{"formula": "Mg1 N1 Na1", "sg": "P4/nmm", "xc": "r2SCAN+rVV10", "formation energy [eV per atom]": -0.48}
{"formula": "C4 Ca1 O4", "sg": "I4_1/amd", "xc": "DFT-r2SCAN", "formation energy [eV per atom]": -1.23}
{"formula": "Al1 O9 P3", "sg": "R32", "xc": "DFT-r2SCAN", "formation energy [eV per atom]": -2.55}
{"formula": "Br1 F1", "sg": "Cmc2_1", "xc": "r2SCAN+rVV10", "formation energy [eV per atom]": -0.47}
{"formula": "VSb2O5", "sg": "C2/c", "xc": "DFT-PBE", "formation energy [eV per atom]": -1.67}
{"formula": "ordered SrTe0.5S0.5", "sg": "R-3m", "xc": "DFT-r2SCAN", "formation energy [eV per atom]": -2.21}
{"formula": "Ta7Fe4Si2C7", "sg": "I4/mmm", "xc": "DFT-r2SCAN", "formation energy [eV per atom]": -0.50}
{"formula": "Gd1 In1 Pt2", "sg": "P6_3/mmc", "xc": "DFT-r2SCAN", "formation energy [eV per atom]": -1.03}